HSE06 on r²SCAN+rVV10 geometries predicts that rutile TiO2 with 2 Ga for Ti and 1 O vacancy in 8 formula units (lowest arrangement found, (110) film at 0% biaxial strain, space group Cm) (remark: not checked against measurements; for one orientation of the dopants) has a calculated energy band gap of 3.69 eV.
r²SCAN predicts that antipolar o-ZrO$_2$ (Pbca) containing 12.5% La and 6.25% Si on a cation basis plus compensating V_O on 3.12% of the O sublattice (fully relaxed, single Zr$_{26}$La$_4$Si$_2$O$_{62}$ SQS) (remark: not checked against measurements) has a calculated energy band gap (counting any defect levels) of 4.12 eV.
r²SCAN+rVV10 predicts that layered hexagonal phase of AlN containing magnesium at 4.17% and silicon at 4.17% of the cation sites, constrained to stay flat (fully relaxed, single Al$_{44}$Mg$_2$Si$_2$N$_{48}$ SQS) (remark: the same calculation in HSE06 missed its lab check) has a calculated energy band gap (counting any defect levels) of 3.83 eV.
HSE06 gives tetragonal (P42/nmc) Hf0.5Zr0.5O2 with Al on 3.12% of the cation sites and F on 1.56% of the anion sites (stress-free, one quasi-random Zr16Hf15AlO63F cell) (remark: not checked against measurements; the tetragonal cell is distorted, and is tetragonal only on average) a calculated energy band gap (counting any defect levels) of 5.89 eV.
r²SCAN+rVV10 predicts that the 180° domain wall on (10-10) in R3c LiTaO3 (the X wall, at -2% biaxial strain across the polar axis) (remark: not checked against measurements) has a calculated energy band gap (of a single domain, on the supercell's k-mesh) of 4.43 eV, a calculated energy band gap (with the walls, on the supercell's k-mesh) of 4.00 eV, a VBM position relative to the single-domain VBM of 0.06 eV and an E$_c$ − E$_c$(single domain) of -0.37 eV.
HSE06 gives Ce-doped t-Hf$_{0.5}$Zr$_{0.5}$O$_2$ (P42/nmc, 6.25% Ce on cation sites) (fully relaxed, single Hf$_{15}$Zr$_{15}$Ce$_2$O$_{64}$ SQS) (remark: not checked against measurements) a calculated energy band gap (counting any defect levels) of 4.39 eV.
r²SCAN+rVV10 gives layered hexagonal (held flat) AlN with Ca on 8.33% of the cation sites and Si on 8.33% of the cation sites (stress-free, one quasi-random Al40Ca4Si4N48 cell) (remark: the same calculation in HSE06 missed its lab check) a calculated energy band gap (counting any defect levels) of 3.46 eV.
HSE06 on r²SCAN+rVV10 geometries predicts that zinc blende AlN with Mg on 8.33% of the cation sites and Si on 8.33% of the cation sites (stress-free, one quasi-random Al40Mg4Si4N48 cell) (remark: this method missed its lab check) has a calculated energy band gap (counting any defect levels) of 3.63 eV.
DD-PBE0 on r²SCAN+rVV10 geometries gives anatase TiO2 ((001) film at 0% biaxial strain, space group I41/amd) (remark: not checked against measurements) a calculated energy band gap of 3.50 eV.
HSE06 on r²SCAN+rVV10 geometries gives Pbcn-phase Hf$_{0.5}$Zr$_{0.5}$O$_2$ with Sn substituting 37.5% of the cations (fully relaxed, single Sn$_{12}$Hf$_{10}$Zr$_{10}$O$_{64}$ SQS) (remark: not checked against measurements) a calculated energy band gap (counting any defect levels) of 5.01 eV.
HSE06 on r²SCAN+rVV10 geometries gives AbC AcB-stacked antiparallel bilayer PtSe$_2$ (bottom-up stacking notation, uppercase anions) (remark: not checked against measurements) a calculated energy band gap of 1.22 eV.
HSE06 on r²SCAN+rVV10 geometries gives a stack of α-In2Se3-type In2S3 (fourfold side up), α-In2Se3-type In2S3 (fourfold side up) and α-In2Se3-type In2S3 (fourfold side down) (bottom to top) in AcBbA BaCcB CaAbC stacking (bottom-up stacking notation, uppercase anions) (remark: not checked against measurements; rough, as the gap is nearly or fully closed) a calculated energy band gap of 0.11 eV.